Simulation summary

According to r2SCAN+rVV10, tris(methylcyclopentadienyl)yttrium adsorbed on a full inhibitor layer of (dimethylamino)trimethylsilane (bound by SiMe3(NMe2) + H* → SiC3H9* + C2H7N; 2.8 per nm²) on amorphous SiO2 with 4.1×10¹⁴ OH/cm² (A = 1.45 nm² per cell) (remark: not checked against measurements; one patch of a glass that a learned potential made; the slab has a lower form) has an adsorption energy for molecular (undissociated) adsorption, negative if favourable of -0.76 eV.
At the transition-state theory on rev-vdW-DF2//r2SCAN+rVV10 level, the reaction [C8H17S]* + Ru(tmm)(CO)3 → [C8H17S]Ru(tmm)(CO)2* + CO (Ru(tmm)(CO)3 = tricarbonyl(trimethylenemethane)ruthenium) at a full inhibitor layer of 1-octanethiol (bound by OctSH → C8H17S* + ½ H2; 5.6 per nm²) on bare TiN(100) (1.78 nm² cell, gas at 10 Pa) (remark: not checked against measurements; a structure isn't fully relaxed; from a constrained structure, not a true saddle; with estimated vibrations) shows a log k (base 10, k in s⁻¹) for the surface reaction from the adsorbed state at 250 °C of -103.2.
At the transition-state theory on rev-vdW-DF2//r2SCAN+rVV10 level, the reaction Ru(EtCp)2 → Ru(EtCp)* + EtCp* (Ru(EtCp)2 = bis(ethylcyclopentadienyl)ruthenium) on bare a-HfO2 (at a gas pressure of 10 Pa, in a 1.19 nm² simulation cell) (remark: this method missed its lab check on sticking probabilities; a lower path may exist; crowded by its periodic images; one patch of a glass that a learned potential made; the product can fall back, so it assumes a further step that takes 1 s) shows a log10(r_net / s⁻¹) per site at 150 °C, competing reactions neglected of -15.8, a log10(r_net / s⁻¹) per site at 250 °C, competing reactions neglected of -12.6, a log10(r_net / s⁻¹) per site at 350 °C, competing reactions neglected of -11.2 and a log10(r_net / s⁻¹) per site at 450 °C, competing reactions neglected of -11.4.
According to rev-vdW-DF2//r2SCAN+rVV10, the reaction MoCl5 → MoCl5* (between the inhibitors) at a full inhibitor layer of pinacolborane (bound by HBpin → BC6H12O2* + ½ H2; 2.7 per nm²) on W (110), bare (A = 1.48 nm² per cell) (remark: not checked against measurements; the inhibitors move aside, over an unknown barrier) has a reaction energy to the adsorbed products, relative to the separated reactants of -3.10 eV.